Within HSE06, SnSi11 (Pm) is found to have a computed widest gap near the Fermi level of 0.789 eV and a computed gap between filled and empty levels of 0.789 eV. calcium orthostannate (Pbam) was studied in r2SCAN, where its computed widest gap near the Fermi level equals 3.509 eV and its computed gap between filled and empty levels equals 3.509 eV. Experimentally, it has a band gap of 5.05 eV. Within evGW0@r2SCAN, a Na_Li center (site 2 of 2) in Cs₂Li₃GaO₄ (Ibam) (1 in 12) is found to have a computed widest gap near the Fermi level of 6.322 eV and a computed gap between filled and empty levels of 6.322 eV. Within HSE06, Hg substituting for Al (site 6 of 6) in Al2O3 (Pm) (1 in 12) is found to have a computed widest gap near the Fermi level of 3.171 eV, a computed gap between filled and empty levels of 0.916 eV, a net spin moment of the cell of 1 μB and a largest spin moment on one atom of 0.231 μB. When undoped Al2O3 (phase not stated) is measured, the band gap is 8.86 eV (perpendicular).